amorphous Al2O3 with 7.2 OH per nm², WOCl4 adsorbed on a full inhibitor layer of aniline (bound by aniline + OH* → C6H6N* + H2O; 4.5 per nm²), 1.11 nm² cell, gas at 10 Pa by transition-state theory on optB88-vdW//r2SCAN+rVV10 (remark: not checked against measurements; one patch of a glass that a learned potential made; the slab has a lower form; with estimated vibrations) => log10 of the equilibrium fractional coverage by the intact molecule, ignoring reactions (400 °C) -8.7
bare Cu(111) slab, reaction [C2H3O2]* + CoCp(CO)2 → [C2H3O2]Co(C5H5)(CO)* + CO (CoCp(CO)2 = dicarbonyl(cyclopentadienyl)cobalt) at a full inhibitor layer of acetic acid (bound by AcOH → C2H3O2* + ½ H2; 6.7 per nm²), less one molecule per cell,, 10 Pa gas pressure, 1.48 nm² cell by transition-state theory on optB88-vdW//r2SCAN+rVV10 (remark: not checked against measurements; its electronic state is in doubt; with estimated vibrations) => Arrhenius activation energy of the reaction from the adsorbed state (250 °C) 1.75 eV, log10 of the rate constant of the reaction from the adsorbed state in s⁻¹ (250 °C) -4.3, log10 of the reverse rate constant in s⁻¹ (250 °C) 11.3, log10 of the reaction probability per collision (250 °C) -15.0
bare Co(0001), reaction Co(CO)3(NO) → O* + C3CoNO3*, 0.84 nm² cell, gas at 10 Pa by transition-state theory on rev-vdW-DF2//r2SCAN+rVV10 (remark: this method missed its lab check on sticking probabilities; with estimated vibrations) => log10 of the net rate per site in s⁻¹, ignoring competing reactions (150 °C) 4.3, log10 of the net rate per site in s⁻¹, ignoring competing reactions (250 °C) 4.2, log10 of the net rate per site in s⁻¹, ignoring competing reactions (350 °C) 4.2, log10 of the net rate per site in s⁻¹, ignoring competing reactions (450 °C) 4.2
bare Ru(0001), reaction Ru(PhEt)(Et-chd) → Ru(PhEt)* + Et-chd* (Ru(PhEt)(Et-chd) = (1-ethyl-1,4-cyclohexadiene)(ethylbenzene)ruthenium) at a full inhibitor layer of (dimethylamino)trimethylsilane (bound by SiMe3(NMe2) → SiC5H14N* + ½ H2; 1.9 per nm²), 1.57 nm² cell, gas at 10 Pa by transition-state theory on r2SCAN+rVV10 (remark: not checked against measurements; from a constrained structure, not a true saddle; the inhibitors move aside, over an unknown barrier; with estimated vibrations) => Arrhenius activation energy of the reaction from the adsorbed state (250 °C) 2.68 eV, log10 of the rate constant of the reaction from the adsorbed state in s⁻¹ (250 °C) -10.8
bare (100) face of TiN, reaction Mo(CO)6 → Mo(CO)5* + CO* at a full inhibitor layer of ethanol (bound by EtOH → C2H5O* + ½ H2; 6.7 per nm²), less one molecule per cell,, 10 Pa gas pressure, 1.78 nm² cell by transition-state theory on optB88-vdW//r2SCAN+rVV10 (remark: not checked against measurements; a product has no bond to the surface, and might desorb; the product can fall back, so it assumes a further step that takes 1 s; with estimated vibrations) => log10 of the net rate per site in s⁻¹, ignoring competing reactions (150 °C) -20.0, log10 of the net rate per site in s⁻¹, ignoring competing reactions (250 °C) -19.2, log10 of the net rate per site in s⁻¹, ignoring competing reactions (350 °C) -18.6
amorphous HfO2 with 6.7 OH per nm², H2O adsorbed on a full inhibitor layer of butyltrihydroxysilane (bound by Si(nBu)(OH)3 + OH* → SiC4H11O3* + H2O; 4.2 per nm²), 1.19 nm² cell, gas at 10 Pa by transition-state theory on optB88-vdW//r2SCAN+rVV10 (remark: r2SCAN+rVV10 missed its lab check on layers' densities and losses; one patch of a glass that a learned potential made; the reference surface relaxed to a lower form) => log10 of the equilibrium fractional coverage by the intact molecule, ignoring reactions (250 °C) -4.1
(110) face of molybdenum with a half monolayer of atomic oxygen adsorbed in threefold hollow positions (2×1 periodicity), reaction HfCp(NMe2)3 → C11H22HfN3* + H* (by C-H scission, on the surface's metal atoms; HfCp(NMe2)3 = (cyclopentadienyl)tris(dimethylamido)hafnium), supercell area of 1.12 nm² by r2SCAN+rVV10 (remark: not checked against measurements; other bonds change too) => reaction energy (from the separated reactants to the adsorbed products) -2.85 eV
bare (110) face of NiAl, reaction Ru(EtCp)2 → C14H17Ru* + H* (by C-H scission; Ru(EtCp)2 = bis(ethylcyclopentadienyl)ruthenium) at a full inhibitor layer of aniline (bound by aniline → C6H6N* + ½ H2; 4.3 per nm²), less one molecule per cell,, 10 Pa gas pressure, 0.92 nm² cell by transition-state theory on rev-vdW-DF2//r2SCAN+rVV10 (remark: not checked against measurements; assumes that the H is carried off; crowded by its periodic images; with estimated vibrations) => log10 of the net rate per site in s⁻¹, ignoring competing reactions (150 °C) -14.1, log10 of the net rate per site in s⁻¹, ignoring competing reactions (250 °C) -11.5, log10 of the net rate per site in s⁻¹, ignoring competing reactions (350 °C) -9.7
bare W(110), reaction HfCpCl3 → C5H4Cl3Hf* + H* (by C-H scission; HfCpCl3 = trichloro(cyclopentadienyl)hafnium) at a full inhibitor layer of butanethiol (bound by BuSH → C4H9S* + ½ H2; 6.1 per nm²), less one molecule per cell,, 1.48 nm² cell, gas at 10 Pa by transition-state theory on optB88-vdW//r2SCAN+rVV10 (remark: not checked against measurements; the inhibitors move aside, over an unknown barrier; the reference layer relaxed to a lower form; with estimated vibrations) => Arrhenius activation energy of the reaction from the adsorbed state (250 °C) 1.65 eV, log10 of the rate constant of the reaction from the adsorbed state in s⁻¹ (250 °C) -3.7, log10 of the reverse rate constant in s⁻¹ (250 °C) 1.0, log10 of the reaction probability per collision (250 °C) -16.2
α-cristobalite SiO$_2$(101) surface with 4.9 OCH$_3$ groups per nm², HfCl4 adsorbed, supercell area of 1.63 nm² by rev-vdW-DF2//r2SCAN+rVV10 (remark: not checked against measurements) => molecular adsorption energy (negative if bound) -0.74 eV
wurtzite-structure (B4) CoO(0001) with 5.7 bridging OH per nm², standing in for the native oxide of cobalt, HfCl4 adsorbed on a full inhibitor layer of (dimethylamino)trimethylsilane (bound by SiMe3(NMe2) + H* → SiC3H9* + C2H7N; 2.8 per nm²), less one molecule per cell,, 10 Pa gas pressure, 1.40 nm² cell by transition-state theory on optB88-vdW//r2SCAN+rVV10 (remark: not checked against measurements; this method nearly closes the oxide's gap; with estimated vibrations) => log10 of the equilibrium fractional coverage by the intact molecule, ignoring reactions (250 °C) 0.0
bare Cu(111) versus methylated amorphous SiO2 (a model of SiOCH), with 2.8 Si-CH3 and 1.4 OH per nm², initial uptake of Si(NCO)4 with no inhibitor, precursor at 10 Pa by transition-state theory on optB88-vdW//r2SCAN+rVV10 (no better than guessing on published processes) (remark: r2SCAN+rVV10 missed its lab check on sticking probabilities; first steps on ideal surfaces, not a film's selectivity; one patch of a glass that a learned potential made; the slab may have a lower form; this approach missed its lab check on selectivity; uptake on Cu(111) may be too high) => log10 of the uptake rate on Cu(111) over that on SiOCH (150 °C) -1.2
silicon (100)-(2×1) surface in which every dimer carries one NH$_2$ group and one hydrogen atom (NH$_2$ always on the same side of the row), reaction Si-H* + Ru(EtCp)2 → Si-Ru(EtCp)* + EtCpH (Ru(EtCp)2 = bis(ethylcyclopentadienyl)ruthenium) at a full inhibitor layer of butanethiol (bound by BuSH + NH2* → C4H9S* + NH3; 3.4 per nm²), less one molecule per cell,, supercell area of 1.18 nm² by HSE06-D3(BJ)//r2SCAN+rVV10 (remark: not checked against measurements; a spectator ligand has slipped on or left its metal; an unconfirmed saddle) => transition-state energy (relative to the separated reactants) 1.36 eV
H-capped germanium (100)-(2×1) surface, one H on each atom of the dimers, reaction MoOCl4 → MoOCl3* + Cl*, supercell area of 1.28 nm² by r2SCAN+rVV10 (remark: this method missed its lab check on barriers; an electron probably moves on adsorption; the saddle may be that of another motion) => activation barrier (from the adsorbed state) 0.89 eV
amorphous MoO$_3$ with an OH density of 4.1 nm⁻², as a model of native Mo oxide, bis(ethylcyclopentadienyl)ruthenium adsorbed on a full inhibitor layer of acetic acid (bound by AcOH + OH* → C2H3O2* + H2O; 4.1 per nm²), 10 Pa gas pressure, 1.46 nm² cell by transition-state theory on rev-vdW-DF2//r2SCAN+rVV10 (remark: not checked against measurements; a structure isn't fully relaxed; its electronic state is in doubt; one patch of a glass that a learned potential made; the reference layer relaxed to a lower form; with estimated vibrations) => log10 of the equilibrium fractional coverage by the intact molecule, ignoring reactions (250 °C) -9.2